Computed values

Formula, Space group, Method, Remark, Result
Ca2Bi2Te5, P-3m1, hybrid DFT (HSE06), -, theoretical min. direct gap 1.31 eV
AlBN2, I-42d, hybrid DFT (HSE06), -, theoretical min. direct gap 4.17 eV
Rb2AgVSe4, Ibam, hybrid DFT (HSE06), -, theoretical min. direct gap 1.74 eV; theoretical SOC-corrected band gap 1.57 eV
La3Au3BiSb3, R3c, hybrid DFT (HSE06), -, theoretical min. direct gap 1.00 eV; crystal density 9.85 g/cm³; energy relative to competing phases 1 meV per atom
Sr9W4O21, R-3c, DFT (r2SCAN), -, theoretical min. direct gap 3.20 eV
TlCaF3, R3c, HSEsol, -, theoretical min. direct gap 5.50 eV; crystal density 5.81 g/cm³; energy relative to competing phases 39 meV per atom
Ba3P2S8, P21/c, hybrid DFT (HSE06), -, theoretical min. direct gap 3.22 eV
Al2WSiON4, P3m1, hybrid DFT (HSE06), -, theoretical min. direct gap 2.14 eV
SmAc3Be4O10, P1, hybrid DFT (HSE06), 4f levels left out, theoretical min. direct gap 5.87 eV; theoretical SOC-corrected band gap 5.82 eV
Sn5W2S13, P312, HSE06+D3, -, theoretical min. direct gap 0.66 eV; crystal density 5.26 g/cm³; energy relative to competing phases 57 meV per atom
Ba5BiC6H6TeIF10, P3, rev-vdW-DF2, -, theoretical min. direct gap 0.70 eV
WB2S4, R3m, hybrid DFT (HSE06), -, theoretical min. direct gap 2.68 eV